Relaxed structures from a DFT study of Si on Sb's site at the Al core of the 30° Shockley partial in AlSb (F-43m)

They can include metastable forms and reference structures, such as a clean host or a free molecule. Learned potentials proposed many of the starting structures, and made any amorphous part.

The defect in the dipole's cell (Al288Sb287Si, charge -1), relaxed in r2SCAN:
576
Lattice="23.3494 -21.4254 1.0394 22.1577 21.4254 -0.9375 0 0 17.4789" pbc="T T T"
Sb 13.612 10.26 -0.398
Al 16.154 11.146 -0.259
Al 31.297 11.134 -0.331
Sb 18.731 6.688 -0.21
Sb 26.312 6.667 -0.18
Al 28.829 7.55 -0.24
Al 21.262 7.566 -0.175
Sb 21.23 10.24 -0.188
Sb 28.791 10.223 -0.243
Al 23.756 11.124 -0.184
Sb 16.18 13.824 -0.229
Al 18.719 14.711 -0.152
Al 26.273 14.688 -0.179
Al 18.803 4.016 -0.139
Al 26.39 3.993 -0.12
Sb 23.754 13.8 -0.144
Sb 18.783 17.383 -0.06
Sb 26.298 17.364 -0.094
Al 24.005 0.433 0.039
Al 16.573 0.46 0.047
Al 21.32 18.284 -0.033
Sb 14.118 -0.487 0.136
Al 14.141 -3.169 0.3
Al 29.274 -3.116 0.252
Sb 31.923 -7.544 0.422
Sb 34.507 -3.869 0.417
Al 11.685 -6.871 0.5
Al 34.455 -6.57 0.524
Sb 11.712 -4.239 0.508
Sb 9.136 -7.635 0.642
Al 6.642 -3.151 0.773
Sb 6.696 -0.457 0.934
Al 37.044 -2.843 0.951
Al 4.245 0.486 1.047
Sb 44.894 -0.462 1.167
Al 42.382 0.428 1.231
Sb 4.606 3.144 1.322
Si 37.212 -0.407 1.389
Al 7.173 4.016 1.395
Sb 7.237 6.696 1.495
Al 37.579 4.075 1.614
Sb 37.617 6.739 1.656
Al 9.788 7.559 1.701
Sb 12.44 3.077 1.826
Sb 35.087 3.209 1.801
Al 32.593 7.61 1.802
Sb 32.569 10.273 1.83
Al 12.345 11.191 1.76
Sb 14.911 6.689 1.869
Sb 30.097 6.674 1.935
Sb 17.429 10.253 1.938
Sb 10.436 -0.669 1.998
Al 14.968 4.011 1.953
Al 30.168 3.995 1.998
Sb 22.528 6.672 2.018
Al 17.449 7.577 1.961
Al 25.051 7.555 2.006
Sb 25.014 10.229 1.997
Al 19.964 11.136 1.995
Al 27.533 11.112 1.951
Sb 19.976 13.811 2.034
Sb 27.521 13.784 1.988
Sb 32.797 -0.434 2.116
Sb 20.077 3.116 2.069
Sb 27.658 3.105 2.067
Al 22.602 3.999 2.081
Al 22.504 14.701 2.052
Sb 22.557 17.376 2.145
Al 25.079 18.282 2.119
Sb 25.307 -0.458 2.219
Al 20.24 0.448 2.244
Al 27.822 0.432 2.179
Sb 17.732 -0.448 2.292
Al 12.82 0.45 2.253
Sb 20.396 -18.311 2.397
Al 22.908 -17.396 2.36
Sb 22.988 -14.719 2.443
Al 22.99 -6.688 2.449
Sb 22.93 -4.014 2.375
Al 17.877 -3.122 2.404
Al 25.453 -3.129 2.38
Al 17.967 -13.811 2.507
Al 25.513 -13.825 2.453
Sb 17.976 -11.138 2.534
Sb 25.545 -11.146 2.483
Al 20.491 -10.251 2.485
Al 28.077 -10.256 2.53
Sb 20.47 -7.576 2.466
Sb 28.074 -7.579 2.499
Sb 15.377 -4.032 2.499
Sb 30.57 -4.005 2.477
Al 33.099 -3.062 2.514
Al 35.224 0.615 2.485
Al 15.42 -6.708 2.55
Al 30.608 -6.679 2.579
Al 10.399 -3.285 2.62
Sb 33.168 -11.17 2.689
Al 12.936 -10.294 2.675
Sb 12.921 -7.629 2.711
Sb 35.72 -7.54 2.737
Al 7.874 -6.759 2.841
Sb 7.885 -4.093 2.906
Al 38.266 -6.666 2.98
Al 8.161 0.459 3.003
Sb 38.318 -3.993 3.054
Al 40.878 -3.129 3.175
Sb 3.077 -0.46 3.24
Al 38.566 0.318 3.343
Al 0.579 0.455 3.302
Sb 41.121 -0.463 3.395
Sb 8.499 3.086 3.563
Sb 38.794 3.045 3.729
Al 11.076 3.917 3.943
Sb 11.074 6.622 3.916
Al 36.368 7.603 3.86
Al 33.886 4.15 3.982
Sb 33.834 6.796 3.988
Al 13.609 7.564 4.029
Sb 13.612 10.258 3.971
Al 31.311 11.133 4.035
Al 28.838 7.562 4.125
Sb 28.798 10.236 4.125
Al 16.151 11.151 4.111
Sb 16.17 13.832 4.14
Sb 16.256 3.116 4.179
Sb 31.432 3.103 4.169
Al 18.793 4.005 4.235
Al 26.392 3.995 4.245
Sb 18.724 6.68 4.161
Sb 26.321 6.67 4.188
Al 21.257 7.563 4.196
Sb 21.231 10.239 4.181
Al 23.757 11.127 4.186
Sb 23.766 13.804 4.224
Al 18.711 14.708 4.223
Al 26.287 14.696 4.19
Al 31.55 0.407 4.314
Sb 23.878 3.108 4.274
Sb 18.769 17.381 4.321
Sb 26.34 17.377 4.272
Al 21.302 18.284 4.343
Sb 21.538 -0.453 4.417
Sb 29.04 -0.458 4.404
Al 24.045 0.437 4.395
Al 16.408 0.452 4.445
Sb 24.16 -18.291 4.539
Al 19.12 -17.422 4.592
Al 26.694 -17.386 4.554
Sb 26.778 -14.709 4.641
Al 21.72 -13.831 4.634
Sb 24.258 -7.581 4.643
Sb 19.15 -4.019 4.585
Sb 26.734 -4.021 4.587
Al 21.661 -3.125 4.551
Al 29.263 -3.121 4.626
Sb 13.879 -0.468 4.563
Sb 19.207 -14.736 4.672
Al 29.317 -13.82 4.71
Sb 21.747 -11.151 4.666
Sb 29.359 -11.138 4.728
Al 16.718 -10.259 4.73
Al 24.27 -10.258 4.664
Sb 16.697 -7.588 4.72
Al 19.208 -6.693 4.653
Al 26.788 -6.695 4.67
Al 14.098 -3.139 4.674
Sb 14.213 -11.165 4.828
Al 31.9 -10.243 4.848
Sb 31.92 -7.55 4.789
Sb 34.49 -3.897 4.77
Al 11.626 -6.699 4.878
Al 34.455 -6.597 4.887
Sb 11.59 -4 4.893
Sb 9.13 -7.622 5.011
Al 6.707 -3.156 5.138
Al 35.147 0.692 5.129
Sb 6.973 -0.472 5.244
Al 37.08 -3.084 5.255
Al 4.441 0.455 5.378
Sb 44.81 -0.459 5.563
Al 42.302 0.444 5.628
Sb 37.462 -0.468 5.681
Sb 4.636 3.128 5.681
Al 7.191 4.006 5.745
Al 37.612 4.052 5.925
Sb 7.247 6.689 5.853
Sb 37.628 6.721 6.018
Sb 35.125 3.196 6.108
Al 9.794 7.555 6.064
Al 12.344 11.185 6.131
Sb 12.399 3.051 6.219
Sb 14.898 6.67 6.243
Al 32.588 7.614 6.198
Sb 32.568 10.276 6.211
Al 14.945 3.986 6.332
Al 30.157 4.001 6.334
Sb 30.091 6.678 6.304
Al 17.439 7.566 6.331
Sb 17.425 10.244 6.305
Al 27.532 11.107 6.322
Sb 20.083 3.117 6.436
Sb 27.649 3.105 6.436
Al 22.606 3.999 6.449
Sb 22.53 6.673 6.385
Al 25.053 7.554 6.372
Sb 25.013 10.227 6.366
Al 19.962 11.129 6.363
Sb 19.98 13.805 6.4
Sb 27.515 13.779 6.364
Al 22.507 14.7 6.417
Sb 32.995 -0.385 6.456
Sb 22.566 17.376 6.504
Al 25.088 18.287 6.474
Sb 17.761 -0.454 6.594
Sb 25.278 -0.462 6.608
Al 20.262 0.448 6.576
Al 27.783 0.431 6.574
Al 22.897 -17.394 6.733
Sb 20.376 -18.301 6.767
Sb 22.982 -14.716 6.813
Al 25.507 -13.816 6.824
Sb 20.467 -7.577 6.842
Al 22.987 -6.691 6.822
Sb 15.379 -4.039 6.84
Sb 22.926 -4.017 6.751
Sb 30.596 -3.984 6.84
Al 17.879 -3.127 6.758
Al 25.448 -3.131 6.753
Al 12.664 0.432 6.806
Al 17.973 -13.814 6.87
Sb 17.976 -11.14 6.907
Sb 25.546 -11.138 6.852
Al 20.491 -10.252 6.857
Al 28.079 -10.249 6.902
Sb 28.083 -7.569 6.869
Al 15.425 -6.714 6.905
Al 30.62 -6.666 6.947
Al 33.132 -3.032 6.878
Al 12.936 -10.298 7.01
Sb 12.924 -7.635 7.006
Sb 33.168 -11.174 7.057
Sb 35.713 -7.545 7.113
Al 7.868 -6.77 7.221
Al 10.372 -3.28 7.196
Sb 7.863 -4.108 7.314
Al 38.261 -6.685 7.366
Sb 38.304 -4.008 7.472
Sb 3.12 -0.453 7.532
Al 40.864 -3.131 7.557
Al 0.617 0.457 7.618
Al 7.999 0.487 7.56
Sb 10.368 -0.662 7.811
Sb 41.058 -0.456 7.825
Al 38.545 0.463 7.948
Sb 8.46 3.116 7.955
Sb 38.78 3.14 8.126
Al 36.367 7.6 8.22
Al 11.053 3.932 8.326
Al 33.884 4.033 8.322
Sb 11.064 6.631 8.29
Sb 33.858 6.71 8.345
Sb 13.611 10.257 8.341
Al 13.604 7.564 8.4
Al 31.297 11.131 8.406
Sb 16.277 3.117 8.545
Sb 31.4 3.127 8.525
Sb 18.73 6.689 8.53
Al 28.83 7.549 8.498
Sb 28.792 10.222 8.497
Al 16.155 11.14 8.481
Sb 16.181 13.819 8.512
Al 31.627 0.463 8.596
Sb 23.873 3.105 8.647
Al 18.802 4.016 8.601
Al 26.39 3.993 8.617
Sb 26.312 6.666 8.559
Al 21.261 7.566 8.565
Sb 21.229 10.24 8.552
Al 23.755 11.124 8.556
Sb 23.754 13.8 8.597
Al 18.721 14.704 8.589
Al 26.272 14.689 8.562
Sb 26.297 17.365 8.647
Sb 29.11 -0.45 8.739
Sb 18.787 17.379 8.684
Al 21.324 18.284 8.708
Sb 21.492 -0.452 8.797
Al 24.006 0.433 8.776
Al 16.573 0.46 8.787
Sb 24.169 -18.291 8.899
Al 26.705 -17.389 8.909
Al 21.647 -3.124 8.922
Sb 14.118 -0.487 8.876
Al 19.138 -17.403 8.974
Sb 19.209 -14.722 9.046
Sb 26.781 -14.712 9.001
Al 21.725 -13.826 9.007
Sb 21.752 -11.147 9.037
Al 24.275 -10.254 9.035
Sb 24.265 -7.577 9.012
Al 19.194 -6.691 9.024
Al 26.794 -6.689 9.038
Sb 19.132 -4.015 8.957
Sb 26.745 -4.013 8.954
Al 14.141 -3.17 9.039
Al 29.277 -3.116 8.989
Al 29.323 -13.832 9.072
Sb 29.359 -11.147 9.096
Al 16.706 -10.261 9.099
Sb 16.68 -7.586 9.092
Sb 14.192 -11.15 9.195
Al 31.898 -10.249 9.217
Sb 31.913 -7.555 9.16
Al 11.685 -6.872 9.24
Sb 11.711 -4.24 9.248
Sb 34.466 -3.903 9.153
Al 34.447 -6.604 9.263
Sb 9.136 -7.637 9.381
Al 6.641 -3.151 9.514
Al 37.029 -3.062 9.657
Sb 6.693 -0.457 9.674
Al 4.242 0.485 9.789
Sb 44.896 -0.461 9.911
Al 42.392 0.443 9.979
Sb 37.204 -0.406 10.112
Sb 4.604 3.143 10.062
Al 7.172 4.014 10.135
Sb 7.236 6.694 10.235
Al 37.582 4.066 10.351
Sb 37.619 6.731 10.393
Al 9.787 7.555 10.441
Sb 35.073 3.248 10.539
Al 32.593 7.606 10.535
Al 12.344 11.183 10.502
Sb 12.44 3.077 10.566
Sb 14.911 6.689 10.609
Sb 32.57 10.27 10.566
Sb 10.436 -0.669 10.738
Al 14.968 4.011 10.693
Al 30.168 3.994 10.735
Sb 30.098 6.673 10.673
Al 17.448 7.577 10.702
Al 25.051 7.555 10.745
Sb 25.014 10.229 10.736
Sb 17.428 10.254 10.682
Al 19.963 11.136 10.735
Al 27.533 11.111 10.69
Sb 27.521 13.784 10.727
Sb 20.077 3.116 10.808
Sb 27.658 3.105 10.805
Al 22.602 3.999 10.82
Sb 22.528 6.672 10.757
Sb 19.975 13.811 10.778
Al 22.503 14.701 10.793
Sb 32.746 -0.453 10.852
Al 27.822 0.432 10.914
Sb 22.555 17.377 10.888
Al 25.078 18.282 10.86
Sb 25.307 -0.459 10.956
Sb 17.732 -0.449 11.031
Al 12.82 0.45 10.993
Al 20.24 0.447 10.982
Sb 20.395 -18.3 11.138
Al 22.913 -17.394 11.1
Sb 22.93 -4.015 11.114
Al 17.877 -3.123 11.143
Al 25.454 -3.129 11.119
Sb 22.988 -14.717 11.182
Al 17.97 -13.814 11.245
Al 25.514 -13.824 11.192
Sb 25.544 -11.146 11.222
Al 20.491 -10.252 11.224
Sb 20.47 -7.577 11.205
Sb 28.073 -7.58 11.239
Al 22.99 -6.689 11.188
Sb 15.377 -4.033 11.239
Sb 30.568 -4.007 11.218
Sb 17.975 -11.14 11.273
Al 28.077 -10.258 11.27
Al 15.42 -6.71 11.289
Al 30.607 -6.683 11.321
Al 33.098 -3.075 11.275
Sb 33.166 -11.174 11.43
Al 12.938 -10.299 11.412
Sb 12.921 -7.633 11.449
Al 10.399 -3.285 11.359
Al 35.064 0.711 11.362
Sb 35.716 -7.547 11.483
Al 7.874 -6.76 11.58
Sb 7.885 -4.094 11.646
Al 38.266 -6.689 11.729
Al 8.161 0.459 11.743
Sb 38.318 -4.014 11.826
Al 40.882 -3.141 11.919
Sb 3.072 -0.46 11.983
Sb 41.146 -0.472 12.149
Al 0.574 0.456 12.052
Al 38.642 0.389 12.273
Sb 8.499 3.086 12.303
Sb 38.798 3.095 12.493
Al 36.371 7.597 12.602
Al 11.076 3.917 12.683
Al 33.874 4.169 12.737
Sb 11.074 6.622 12.657
Sb 33.83 6.81 12.73
Sb 13.611 10.258 12.714
Al 13.609 7.564 12.77
Al 31.312 11.131 12.773
Sb 16.256 3.116 12.918
Sb 31.428 3.103 12.91
Sb 18.724 6.68 12.901
Sb 26.322 6.669 12.926
Al 21.257 7.563 12.935
Al 28.838 7.561 12.864
Sb 21.231 10.238 12.921
Sb 28.799 10.235 12.864
Al 23.757 11.126 12.925
Al 16.15 11.154 12.856
Sb 16.166 13.837 12.896
Al 26.287 14.696 12.93
Sb 23.878 3.108 13.013
Al 18.793 4.005 12.974
Al 26.393 3.994 12.985
Sb 23.766 13.804 12.964
Al 18.709 14.71 12.966
Sb 26.34 17.377 13.012
Sb 29.024 -0.46 13.147
Al 24.045 0.437 13.133
Al 31.529 0.406 13.065
Sb 18.762 17.384 13.073
Al 21.297 18.285 13.086
Sb 21.538 -0.453 13.155
Al 16.409 0.452 13.184
Sb 24.158 -18.291 13.282
Al 19.14 -17.409 13.343
Al 26.694 -17.386 13.294
Sb 19.15 -4.019 13.324
Sb 26.732 -4.022 13.327
Al 21.661 -3.125 13.29
Sb 13.879 -0.468 13.302
Sb 19.21 -14.725 13.415
Sb 26.777 -14.709 13.382
Al 21.725 -13.827 13.376
Al 29.316 -13.821 13.45
Sb 21.748 -11.148 13.406
Al 24.271 -10.256 13.404
Sb 24.258 -7.58 13.382
Al 19.208 -6.693 13.392
Al 26.788 -6.695 13.41
Al 14.098 -3.14 13.413
Al 29.261 -3.122 13.37
Sb 29.358 -11.138 13.469
Al 16.719 -10.261 13.47
Sb 16.697 -7.589 13.459
Sb 31.918 -7.551 13.531
Sb 34.486 -3.898 13.525
Sb 14.215 -11.169 13.566
Al 31.899 -10.244 13.589
Al 11.626 -6.7 13.616
Al 34.453 -6.599 13.633
Sb 11.591 -4.001 13.631
Sb 9.131 -7.623 13.75
Al 6.707 -3.157 13.877
Al 37.071 -3.079 14.024
Sb 6.974 -0.473 13.983
Al 35.133 0.704 13.977
Al 4.442 0.455 14.118
Sb 44.799 -0.458 14.312
Al 42.287 0.442 14.41
Sb 4.636 3.129 14.421
Sb 37.443 -0.465 14.509
Al 7.192 4.007 14.484
Sb 7.248 6.69 14.592
Al 37.611 4.061 14.712
Sb 37.628 6.729 14.767
Al 9.794 7.558 14.804
Sb 35.115 3.228 14.867
Al 32.585 7.619 14.945
Al 12.344 11.192 14.872
Sb 12.399 3.052 14.959
Sb 14.898 6.67 14.983
Sb 30.091 6.678 15.045
Sb 17.426 10.245 15.046
Sb 32.567 10.28 14.952
Al 14.946 3.986 15.071
Al 30.157 4.001 15.08
Sb 22.531 6.672 15.124
Al 17.439 7.566 15.07
Al 25.053 7.553 15.111
Sb 25.013 10.227 15.105
Al 19.962 11.13 15.103
Al 27.533 11.107 15.061
Sb 19.979 13.805 15.141
Sb 27.516 13.778 15.103
Sb 32.963 -0.391 15.208
Sb 20.084 3.117 15.175
Sb 27.649 3.106 15.177
Al 22.607 3.999 15.188
Al 22.507 14.699 15.156
Sb 22.565 17.375 15.243
Al 25.087 18.286 15.213
Sb 17.761 -0.454 15.333
Sb 25.275 -0.462 15.349
Al 20.262 0.447 15.315
Al 27.778 0.432 15.321
Sb 20.374 -18.301 15.519
Al 22.896 -17.394 15.477
Sb 22.925 -4.017 15.491
Al 17.88 -3.127 15.497
Al 25.447 -3.131 15.493
Al 12.665 0.432 15.545
Sb 22.982 -14.716 15.555
Al 17.974 -13.811 15.617
Al 25.507 -13.816 15.565
Sb 17.976 -11.138 15.648
Sb 25.546 -11.138 15.592
Al 20.491 -10.251 15.598
Al 28.08 -10.248 15.642
Sb 20.467 -7.577 15.582
Sb 28.083 -7.569 15.609
Al 15.426 -6.713 15.644
Al 22.987 -6.69 15.562
Sb 15.379 -4.038 15.579
Sb 30.596 -3.983 15.583
Al 33.135 -3.038 15.645
Al 12.936 -10.297 15.748
Sb 12.924 -7.634 15.744
Al 30.62 -6.664 15.69
Sb 33.169 -11.171 15.798
Sb 35.714 -7.538 15.858
Al 10.373 -3.28 15.934
Al 7.869 -6.77 15.959
Al 38.254 -6.654 16.117
Sb 7.864 -4.108 16.052
Sb 38.28 -3.978 16.257
Al 40.843 -3.114 16.303
Sb 3.122 -0.453 16.271
Al 8.001 0.487 16.298
Al 0.619 0.456 16.359
Sb 10.369 -0.662 16.549
Sb 40.991 -0.439 16.58
Sb 8.461 3.117 16.694
Al 38.428 0.414 16.893
Sb 38.774 3.111 16.889
Sb 11.065 6.633 17.029
Al 36.364 7.611 16.967
Al 11.054 3.933 17.065
Al 33.885 4.042 17.095
Sb 33.856 6.719 17.091
Al 13.604 7.566 17.139
Sb 16.277 3.117 17.285
Sb 31.401 3.128 17.27
Al 31.626 0.462 17.366
Sb 23.873 3.105 17.386
Sb 21.491 -0.452 17.537
Sb 29.108 -0.449 17.484
Sb 24.171 -18.291 17.64
Al 26.706 -17.387 17.649
Al 19.121 -17.411 17.726
Sb 26.783 -14.71 17.741
Al 21.721 -13.828 17.749
Sb 19.133 -4.014 17.696
Sb 26.743 -4.013 17.694
Al 21.647 -3.123 17.662
Sb 19.206 -14.727 17.789
Al 29.324 -13.828 17.812
Sb 21.751 -11.148 17.777
Sb 29.363 -11.142 17.836
Al 16.707 -10.258 17.841
Al 24.274 -10.255 17.775
Sb 16.68 -7.583 17.832
Sb 24.264 -7.578 17.751
Al 19.194 -6.689 17.764
Al 26.793 -6.689 17.778
Sb 14.19 -11.142 17.935
Al 31.902 -10.239 17.957
